First-principles data

According to LAK on r²SCAN geometries, an O atom (bonded to 1 In and 2 Ga at 1.85 to 2.11 Å) in a-In–Ga–Zn–O with cation ratio In:Ga:Zn = 1:2:1 (defect-free, melt-quenched sample 7) (remark: such values missed their lab check; a learned potential made the glass) has a quadrupole coupling C_Q of ¹⁷O of 4.49 MHz.
According to HSE06 on r²SCAN geometries, an O atom (bonded to 3 In; to 3 In and 1 Ga without the defect; 2.96 Å from the defect) at an O vacancy holding one H (charge -1; as H on metal; the missing O was bonded to 4 In; nearest metals In at 2.0 Å, In at 2.1 Å, In at 2.3 Å, In at 2.4 Å and In at 3.8 Å) in amorphous In-Ga oxide (In:Ga = 1:1) (remark: such values missed their lab check; a learned potential made the glass; it may ionize in a larger cell; metals trap two of the electrons, and in HSE06 such forms are almost never as stable as charge +1) has a quadrupole coupling C_Q of ¹⁷O of 2.18 MHz.
According to r²SCAN with semicore states, an O atom (bonded to 3 In and 1 Zn at 2.09 to 2.33 Å) in amorphous In-Ga-Zn oxide (In:Ga:Zn = 10:1:1) (defect-free, quenched sample 5) (remark: such values missed their lab check; a learned potential made the glass) has a quadrupole coupling C_Q of ¹⁷O of -4.43 MHz.
According to LAK on r²SCAN geometries, an O atom (bonded to 4 Zn at 1.96 to 2.05 Å) in amorphous indium zinc oxide with an atomic In:Zn ratio of 1:3 (defect-free, melt-quenched sample 5) (remark: such values missed their lab check; a learned potential made the glass) has a quadrupole coupling C_Q of ¹⁷O of -1.41 MHz.
At the LAK on r²SCAN geometries level, an O atom (bonded to 2 In and 2 Zn; 3.42 Å from the defect) at an O vacancy holding one H (charge -1; as H on metal; the missing O was bonded to 4 In; nearest metals In at 2.0 Å, In at 2.2 Å, In at 2.3 Å, In at 2.6 Å and Zn at 3.5 Å) in amorphous indium zinc oxide with an atomic In:Zn ratio of 2:1 (remark: such values missed their lab check; a learned potential made the glass; it may ionize in a larger cell; metals trap two of the electrons, and in HSE06 such forms are almost never as stable as charge +1) shows a quadrupole coupling C_Q of ¹⁷O of -2.12 MHz.
According to r2SCAN, an O atom (bonded to 1 Ga and 2 Zn; 3.72 Å from the defect) at an O vacancy holding one H (charge -1; as H on metal; the missing O was bonded to 1 Ga and 3 Zn; nearest metals Zn at 1.7 Å, Ga at 1.7 Å, Zn at 1.8 Å, Zn at 2.1 Å and Zn at 3.7 Å) in amorphous Ga-Zn oxide (Ga:Zn = 1:1) (remark: such values missed their lab check; a learned potential made the glass; it may ionize in a larger cell; metals trap two of the electrons) has a quadrupole coupling C_Q of ¹⁷O of 6.05 MHz and a field-gradient asymmetry η of 0.50.
According to HSE06 on r²SCAN geometries, an O atom (bonded to 1 In and 3 Zn; 3.24 Å from the defect) at an O vacancy with one H 3.9 Å away (charge -1; as H on metal; the missing O was bonded to 1 In and 3 Zn; the metals nearest to the vacant site are In at 1.7 Å, Zn at 1.8 Å, In at 2.4 Å, In at 2.5 Å and Zn at 3.2 Å) in amorphous In-Zn oxide (In:Zn = 1:2) (remark: such values missed their lab check; a learned potential made the glass; it may ionize in a larger cell; metals trap two of the electrons, and in HSE06 such forms are almost never as stable as charge +1; includes a lasting rearrangement of the glass) has a quadrupole coupling C_Q of ¹⁷O of -3.44 MHz.
According to HSE06 on r²SCAN geometries, an O atom (bonded to 2 Ga and 1 Zn; 2.59 Å from the defect) at interstitial H (charge -1; as a hydroxyl; nearest metals Ga at 2.2 Å, Ga at 2.2 Å, Zn at 2.4 Å, Ga at 2.9 Å and Ga at 3.1 Å) in amorphous gallium zinc oxide with an atomic Ga:Zn ratio of 2:1 (remark: such values missed their lab check; a learned potential made the glass; metals trap two of the electrons) has a quadrupole coupling C_Q of ¹⁷O of 5.19 MHz.
At the r2SCAN level, an O atom (bonded to 3 Ga; 3.72 Å from the defect) at an O vacancy holding one H (charge -1; as H on metal; the missing O was bonded to 3 Ga; nearest metals Ga at 1.6 Å, Ga at 1.9 Å, Ga at 2.1 Å, Ga at 3.2 Å and Ga at 3.4 Å) in amorphous Ga2O3 (remark: such values missed their lab check; a learned potential made the glass; metals trap two of the electrons) shows a quadrupole coupling C_Q of ¹⁷O of 5.66 MHz and a field-gradient asymmetry η of 0.14.
According to LAK on r²SCAN geometries, an O atom (bonded to 1 In and 2 Ga; 3.87 Å from the defect) at interstitial H (charge +1; as a hydroxyl; nearest metals In at 2.4 Å, In at 2.4 Å, In at 3.0 Å, Ga at 3.1 Å and Ga at 3.1 Å) in amorphous indium gallium oxide with an atomic In:Ga ratio of 2:1 (remark: such values missed their lab check; a learned potential made the glass) has a quadrupole coupling C_Q of ¹⁷O of 2.90 MHz.
At the LAK on r²SCAN geometries level, an O atom (bonded to 2 In and 1 Ga; to 2 In and 2 Ga without the defect; 2.98 Å from the defect) at an O vacancy holding one H (charge +1; as H on metal; the missing O was bonded to 1 In, 1 Ga and 2 Zn; nearest metals Ga at 1.9 Å, Zn at 2.3 Å, In at 2.5 Å, Zn at 2.6 Å and Ga at 3.2 Å) in a-In–Ga–Zn–O with cation ratio In:Ga:Zn = 3:2:1 (remark: such values missed their lab check; a learned potential made the glass; includes a lasting rearrangement of the glass) shows a quadrupole coupling C_Q of ¹⁷O of 4.81 MHz.
According to LAK on r²SCAN geometries, an O atom (bonded to 1 In and 3 Zn at 1.95 to 2.08 Å) in a-In–Ga–Zn–O with cation ratio In:Ga:Zn = 1:1:4 (defect-free, melt-quenched sample 5) (remark: such values missed their lab check; a learned potential made the glass) has a quadrupole coupling C_Q of ¹⁷O of -2.09 MHz.
At the HSE06 on r²SCAN geometries level, an O atom (bonded to 1 In and 2 Ga; 3.58 Å from the defect) at an O vacancy holding two H (charge +2; as one H on metal and a hydroxyl; the missing O was bonded to 1 In, 1 Ga and 2 Zn; nearest metals Zn at 1.9 Å, Zn at 2.0 Å, Ga at 2.2 Å, In at 2.4 Å and Ga at 3.5 Å) in a-In–Ga–Zn–O with cation ratio In:Ga:Zn = 1:4:1 (remark: such values missed their lab check; a learned potential made the glass; the structure isn't a minimum in HSE06) shows a quadrupole coupling C_Q of ¹⁷O of 5.44 MHz.
According to r2SCAN, an O atom (bonded to 2 In and 1 Ga; to 2 In, 1 Ga and 1 Zn without the defect; 2.20 Å from the defect) at interstitial H (charge +1; as a hydroxyl; nearest metals Zn at 2.4 Å, Ga at 2.7 Å, Zn at 2.8 Å, Ga at 2.8 Å and Zn at 2.9 Å) in amorphous InGaZnO4 of low density (5.53 g/cm³) (remark: such values missed their lab check; a learned potential made the glass; the sign means little, as η is near 1) has a quadrupole coupling C_Q of ¹⁷O of 3.17 MHz and a field-gradient asymmetry η of 0.90.
At the LAK on r²SCAN geometries level, an O atom (bonded to 1 In, 1 Ga and 2 Zn at 1.86 to 2.17 Å) in a-In–Ga–Zn–O with cation ratio In:Ga:Zn = 1:3:6 (defect-free, melt-quenched sample 6) (remark: such values missed their lab check; a learned potential made the glass) shows a quadrupole coupling C_Q of ¹⁷O of 1.47 MHz.
According to HSE06 on r²SCAN geometries, an O atom (bonded to 5 In; 3.00 Å from the defect) at an O vacancy (charge 0; the missing O was bonded to 3 In and 2 Zn; nearest metals In at 1.5 Å, In at 2.3 Å, In at 2.4 Å, Zn at 2.4 Å and Zn at 2.5 Å) in a-In–Ga–Zn–O with cation ratio In:Ga:Zn = 4:1:1 (remark: such values missed their lab check; a learned potential made the glass) has a quadrupole coupling C_Q of ¹⁷O of 0.94 MHz.
According to LAK on r²SCAN geometries, an O atom (bonded to 2 In and 1 Zn; 3.41 Å from the defect) at interstitial H (charge -1; as a hydroxyl; nearest metals Zn at 2.5 Å, In at 2.8 Å, In at 3.0 Å, In at 3.1 Å and Zn at 3.2 Å) in amorphous In-Ga-Zn oxide (In:Ga:Zn = 2:1:2) (remark: such values missed their lab check; a learned potential made the glass; metals trap two of the electrons, and in HSE06 such forms are almost never as stable as charge +1) has a quadrupole coupling C_Q of ¹⁷O of 4.82 MHz.
At the HSE06 on r²SCAN geometries level, an O atom (neighbours Ga at 1.85 Å (which has 4 O), Ga at 1.86 Å (4 O), Ga at 1.96 Å (5 O); 3.0 Å from the defect) at an O vacancy (charge +2; the missing O was bonded to 3 Ga; nearest metals Ga at 2.2 Å, Ga at 2.6 Å, Ga at 2.6 Å, Ga at 3.1 Å and Ga at 3.2 Å) in amorphous In-Ga oxide (In:Ga = 1:2) (remark: such values missed their lab check; a learned potential made the glass; includes a lasting rearrangement of the glass) shows a quadrupole coupling C_Q of ¹⁷O of 6.29 MHz and a field-gradient asymmetry η of 0.64.
According to r2SCAN, an O atom (bonded to 4 In; 3.57 Å from the defect) at an O vacancy with one H 2.8 Å away (charge -1; as H on metal; the missing O was bonded to 3 In and 1 Ga; the metals nearest to the vacant site are Ga at 1.4 Å, In at 2.0 Å, In at 2.5 Å, In at 3.6 Å and Ga at 3.9 Å) in a-In–Ga–Zn–O with cation ratio In:Ga:Zn = 3:1:1 (remark: such values missed their lab check; a learned potential made the glass; metals trap two of the electrons, and in HSE06 such forms are almost never as stable as charge +1) has a quadrupole coupling C_Q of ¹⁷O of -2.14 MHz and a field-gradient asymmetry η of 0.87.
At the LAK on r²SCAN geometries level, an O atom (bonded to 2 In and 2 Zn at 1.94 to 2.12 Å) in amorphous In-Zn oxide (In:Zn = 5:1) (defect-free, quenched sample 4) (remark: such values missed their lab check; a learned potential made the glass) shows a quadrupole coupling C_Q of ¹⁷O of 2.14 MHz.
At the LAK on r²SCAN geometries level, an O atom (bonded to 3 In and 1 Zn; 2.93 Å from the defect) at an O vacancy with one H 4.0 Å away (charge -1; as H on metal; the missing O was bonded to 2 In and 2 Zn; the metals nearest to the vacant site are In at 1.3 Å, In at 1.7 Å, In at 2.8 Å, Zn at 3.8 Å and Ga at 3.8 Å) in amorphous In-Ga-Zn oxide (In:Ga:Zn = 3:1:2) (remark: such values missed their lab check; a learned potential made the glass; metals trap two of the electrons, and in HSE06 such forms are almost never as stable as charge +1) shows a quadrupole coupling C_Q of ¹⁷O of 0.97 MHz.
According to HSE06 on r²SCAN geometries, an O atom (bonded to 2 In and 2 Zn; 2.95 Å from the defect) at an O vacancy (charge +2; the missing O was bonded to 2 In and 2 Zn; nearest metals Zn at 2.0 Å, In at 2.4 Å, Zn at 2.6 Å, In at 2.9 Å and Zn at 3.3 Å) in amorphous indium zinc oxide with an atomic In:Zn ratio of 1:5 (remark: such values missed their lab check; a learned potential made the glass) has a quadrupole coupling C_Q of ¹⁷O of 1.97 MHz.
According to r²SCAN with semicore states, an O atom (bonded to 2 In and 2 Ga at 1.87 to 2.40 Å) in a-In–Ga–Zn–O with cation ratio In:Ga:Zn = 2:3:1 (defect-free, melt-quenched sample 3) (remark: such values missed their lab check; a learned potential made the glass; the sign means little, as η is near 1) has a quadrupole coupling C_Q of ¹⁷O of 2.38 MHz.
At the LAK on r²SCAN geometries level, an O atom (bonded to 3 In and 1 Zn; 2.70 Å from the defect) at an O vacancy (charge +2; the missing O was bonded to 2 In and 2 Zn; nearest metals In at 2.1 Å, Zn at 2.4 Å, In at 2.6 Å, Zn at 2.8 Å and Zn at 2.8 Å) in a-In–Ga–Zn–O with cation ratio In:Ga:Zn = 5:1:3 (remark: such values missed their lab check; a learned potential made the glass; includes a lasting rearrangement of the glass) shows a quadrupole coupling C_Q of ¹⁷O of 2.19 MHz.
At the LAK on r²SCAN geometries level, an O atom (bonded to 1 In, 1 Ga and 2 Zn; to 1 In, 1 Ga and 1 Zn without the defect; 2.50 Å from the defect) at an O vacancy (charge +2; the missing O was bonded to 4 Zn; nearest metals Zn at 2.0 Å, Zn at 2.1 Å, Zn at 2.1 Å, Zn at 2.3 Å and Ga at 3.3 Å) in amorphous In-Ga-Zn oxide (In:Ga:Zn = 5:1:6) (remark: such values missed their lab check; a learned potential made the glass) shows a quadrupole coupling C_Q of ¹⁷O of -2.53 MHz.
At the r²SCAN with semicore states level, an O atom (bonded to 4 Zn at 1.91 to 1.99 Å) in amorphous Ga-Zn oxide (Ga:Zn = 1:2) (defect-free, quenched sample 3) (remark: such values missed their lab check; a learned potential made the glass) shows a quadrupole coupling C_Q of ¹⁷O of 1.58 MHz.
According to r²SCAN with semicore states, an O atom (bonded to 4 Zn at 1.89 to 2.10 Å) in amorphous gallium zinc oxide with an atomic Ga:Zn ratio of 1:5 (defect-free, melt-quenched sample 4) (remark: such values missed their lab check; a learned potential made the glass) has a quadrupole coupling C_Q of ¹⁷O of -2.84 MHz.
At the HSE06 on r²SCAN geometries level, an O atom (bonded to 1 In and 2 Ga; 3.12 Å from the defect) (the lower in coupling of 2 such) at interstitial H (charge -1; as a hydroxyl; nearest metals Ga at 2.4 Å, In at 2.6 Å, Ga at 2.7 Å, Ga at 2.9 Å and Ga at 2.9 Å) in amorphous indium gallium oxide with an atomic In:Ga ratio of 1:5 (remark: such values missed their lab check; a learned potential made the glass; metals trap two of the electrons, and in HSE06 such forms are almost never as stable as charge +1) shows a quadrupole coupling C_Q of ¹⁷O of 3.12 MHz.
At the r2SCAN level, an O atom (bonded to 1 In, 1 Ga and 2 Zn; 2.91 Å from the defect) at an O vacancy (charge 0; the missing O was bonded to 3 In and 1 Zn; nearest metals In at 1.9 Å, Zn at 2.3 Å, In at 2.4 Å, In at 2.5 Å and Zn at 2.8 Å) in a-In–Ga–Zn–O with cation ratio In:Ga:Zn = 2:1:3 (remark: such values missed their lab check; a learned potential made the glass; it may ionize in a larger cell) shows a quadrupole coupling C_Q of ¹⁷O of -2.28 MHz and a field-gradient asymmetry η of 0.55.
According to HSE06 on r²SCAN geometries, an O atom (bonded to 2 Ga and 1 Zn; 2.66 Å from the defect) at an O vacancy holding one H (charge -1; as H on metal; the missing O was bonded to 2 Ga and 1 Zn; nearest metals Ga at 1.6 Å, Ga at 1.6 Å, Zn at 2.3 Å, Ga at 2.9 Å and Ga at 3.1 Å) in amorphous Ga-Zn oxide (Ga:Zn = 5:1) (remark: such values missed their lab check; a learned potential made the glass; metals trap two of the electrons) has a quadrupole coupling C_Q of ¹⁷O of 5.90 MHz.
At the LAK on r²SCAN geometries level, an O atom (bonded to 1 In, 1 Ga and 2 Zn; 2.90 Å from the defect) at an O vacancy (charge +2; the missing O was bonded to 1 In, 2 Ga and 1 Zn; nearest metals In at 2.1 Å, Zn at 2.3 Å, Ga at 2.4 Å, Ga at 2.4 Å and In at 2.8 Å) in a-In–Ga–Zn–O with cation ratio In:Ga:Zn = 1:3:2 (remark: such values missed their lab check; a learned potential made the glass) shows a quadrupole coupling C_Q of ¹⁷O of -2.01 MHz.
According to HSE06 on r²SCAN geometries, an O atom (bonded to 2 In and 1 Ga; 3.39 Å from the defect) at interstitial H (charge -1; as a hydroxyl; nearest metals In at 2.6 Å, In at 2.6 Å, In at 3.0 Å, In at 3.0 Å and Ga at 3.2 Å) in amorphous indium gallium oxide with an atomic In:Ga ratio of 3:1 (remark: such values missed their lab check; a learned potential made the glass; it may ionize in a larger cell; metals trap two of the electrons, and in HSE06 such forms are almost never as stable as charge +1; includes a lasting rearrangement of the glass) has a quadrupole coupling C_Q of ¹⁷O of 5.97 MHz.